compound & space group & system & functional & remark & result \\
\hline
hexagonal LaAg$_2$Al$_3$ & #191 & neutral Ag-site vacancy, supercell size: 36 atoms, reference: pure elements & HSE06 hybrid DFT & doubtful: it includes the strain energy of another functional's geometry & formation enthalpy 0.7 eV \\
Au3Al2 & R-3m & (0001) surface, 10.3 Å film & DFT (PBEsol) & - & γ$_{surf}$ 1.0 J m⁻² \\
tetragonal RhNi$_2$Si$_3$ & #123 & - & r2SCAN meta-GGA & - & spectral reflectance at 589 nm 56.42 %; refractive index n (λ = 589 nm) 2.241; 589 nm extinction coefficient 3.172; refractive index n (λ = 193 nm) 3.482; 193 nm extinction coefficient 2.252 \\
tetragonal Ca$_2$InGaN$_2$ & #99 & neutral Ga-site vacancy, supercell size: 24 atoms, reference: pure elements & HSE06 hybrid DFT & doubtful: it includes the strain energy of another functional's geometry & formation enthalpy 3.1 eV \\